When Si<sub>3</sub>CGe<sub>2</sub> [P3m1, No. 156] (-1.5% biaxial strain parallel to (0001)) is calculated with GFN1-xTB (tight binding), the mean atomic volume is 18.5 A^3/atom. When ordered Hf<sub>0.5</sub>Zr<sub>0.5</sub>Si<sub>0.5</sub>Ge<sub>0.5</sub>O<sub>4</sub> [I-4m2, No. 119] (+1.2% biaxial strain parallel to (001)) is calculated with DFT (PBE), the mean atomic volume is 11.8 A^3/atom. We ran rev-vdW-DF2 on MoVSe4 [P-6m2] (-1.5% biaxial strain in the (0001) plane) and found that its mean atomic volume is 19.8 A^3/atom. When ordered Si<sub>0.5</sub>Ge<sub>0.5</sub> [P-3m1, No. 164] is calculated with GFN1-xTB (tight binding), the mean atomic volume is 23.2 A^3/atom.